| Formula | Symmetry | Method | Average volume per atom [A^3/atom] |
|---|---|---|---|
| hexagonal lithium actinium silicide (LiAcSi) | P63/mmc | DFT (r2SCAN) | 25.8 |
| monoclinic strontium cadmium uranium oxide (Sr2CdUO6) | P21/c | DFT (r2SCAN) | 15.0 |